Simulation summary

* 4H-SiC (space group P63mc), vanadium (V, which isn't a vacancy) on Si's site next to interstitial H, 4H polytype, charge -1, spin 1/2, on the hexagonal site of Si, about Cs symmetry, nucleus: Si with 4 C at 1.85 to 1.89 Å, 3.09 Å from the atom with the most spin, mean of 2 alike: hybrid DFT (HSE06) (remark: a mean over unlike nuclei or directions) net spin on the atom (in its Voronoi cell) 0.004 electrons, net s spin on the atom (in its PAW sphere) 0.002 electrons, net p spin on the atom (in its PAW sphere) 0.003 electrons, net d spin on the atom (in its PAW sphere) -0.001 electrons
* monoclinic HfO2 (space group P21/c), Al on Hf's site next to Y on Hf's site, charge -1, spin 1/2, about C1 symmetry, nucleus: Hf with 7 O at 2.07 to 2.21 Å, 3.17 Å from the atom with the most spin: r²SCAN on HSE06 geometries (remark: this charge is never the stable one) net spin on the atom (in its Voronoi cell) -0.005 electrons